DFT results

low-cristobalite SiO2(101) (single-silanol coverage: 4.9 nm⁻²), band of the symmetric C-H stretch of CH2 bonded to C and Zn (one mode per cell) at the reacting site after the step O-SiMe3* + ZnEt2 → O-ZnEt* + SiMe3Et (earlier: SiMe3(NMe2) binds at O-H and loses NMe2 as HNMe2), 1.6 nm² cell
functional: GGA-PBEsol
remark: the product may have lower forms
mean length of the stretching bonds: 1.109 Å

bare amorphous InGaZnO4, band of the antisymmetric Zn-O stretch of O bonded to Al and two Zn (one mode per cell) at the reacting site after the step AlMe2* → AlMe* + Me* (earlier: AlMe3 monomer dissociates at its bond to Me), 1.2 nm² cell
functional: rev-vdW-DF2
remark: one small patch, and a learned potential made the glass; the product may have lower forms
mean length of the stretching bonds: 1.943 Å

Si(100)-(2×1), with one Cl on each dimer atom, band of the Si-Cl stretch of Cl bonded to Si (the higher in wavenumber of 2 such; one mode per cell), 1.2 nm² cell
functional: GGA-PBEsol
mean length of the stretching bonds: 2.062 Å

ruthenium(0001) carrying a quarter monolayer of oxygen in hcp hollows, (2×2), band of the antisymmetric C-H stretch of CH3 bonded to C (the higher in wavenumber of 2 such; one mode per cell) at the reacting site after the step ZnEt2 → ZnEt* + Et*, 1.0 nm² cell
functional: rev-vdW-DF2
remark: the product may have lower forms
mean length of the stretching bonds: 1.099 Å

β-Si3N4(0001) with 6.0 NH2 and 6.0 NH per nm², band of the free N-H stretch of hydrogen-bonded NH2 bonded to Si (the lower in wavenumber of 2 such; one mode per cell) at the reacting site after the step N-HfCl(NH2)2* + NH3 → N-Hf(NH2)3* + HCl (earlier: HfCl4 binds at N-H and loses Cl as HCl, then NH3 replaces the grafted group's Cl with NH2, releasing HCl (twice)), 1.5 nm² cell
functional: rev-vdW-DF2
remark: the product may have lower forms
mean length of the stretching bonds: 1.024 Å

dimerized Ge(100) slab (2×1 reconstruction, one terminal H per dimer atom), band of the antisymmetric N-C stretch of CH3 bonded to N (one mode per cell) at the reacting site after the step Ge-H* + SiMe3(NMe2) → Ge-NMe2* + SiHMe3, 1.3 nm² cell
functional: r2SCAN+rVV10
remark: the product may have lower forms
mean length of the stretching bonds: 1.453 Å
Cartesian force constant between the bond's two atoms (along the bond): 20.1 eV/Å²

hydroxylated (-111) surface of monoclinic HfO2 with 2.3 terminal OH/nm² and 2.3 bridging OH/nm², band of the Mo-O stretch of O bonded to Hf and Mo (one mode per cell) at the reacting site after the step O-MoF5* + H2O → O-MoF4(OH)* + HF (earlier: MoF6 binds at O-H and loses F as HF), 1.3 nm² cell
functional: rev-vdW-DF2
remark: other bonds also changed, which the equation doesn't show; the product may have lower forms
mean length of the stretching bonds: 1.729 Å

adsorbate-free Mo(110), band of the symmetric Mo-F stretch of F bonded to three Mo (one mode per cell) at the reacting site before the step F* + BF2* → BF3 (earlier: BF3 dissociates at its bond to F), 1.1 nm² cell
functional: rev-vdW-DF2
mean length of the stretching bonds: 2.186 Å

adsorbate-free Ir(111), band of the C-H stretch of CH3 bonded to O (the 2nd highest in wavenumber of 3 such; one mode per cell) at the reacting site before the step OMe* + H* → MeOH (earlier: MeOH dissociates at a bond to H), 1.0 nm² cell
functional: r2SCAN+rVV10
mean length of the stretching bonds: 1.109 Å
Cartesian force constant between the bond's two atoms (along the bond): 24.8 eV/Å²

bare (100) facet of MgO, band of the Si-C stretch of CH3 bonded to Mg and Si (mixed with the symmetric Si-C stretch of CH3 bonded to Si; one mode per cell) at the reacting site after the step SiMe3(NMe2) → SiMe3* + NMe2*, 1.4 nm² cell
functional: HSE06-D3(BJ)
remark: the product may have lower forms
mean length of the stretching bonds: 1.907 Å

adsorbate-free W(110), band of the antisymmetric N-C stretch of CH3 bonded to N (mixed with the rock of CH3 bonded to N; the higher in wavenumber of 2 such; one mode per cell) at the reacting site after the step SiMe3(NMe2) → SiMe3* + NMe2*, 1.1 nm² cell
functional: r2SCAN+rVV10
remark: the product may have lower forms
mean length of the stretching bonds: 1.473 Å
Cartesian force constant between the bond's two atoms (along the bond): 17.1 eV/Å²
share of the named motion in the band: 49 %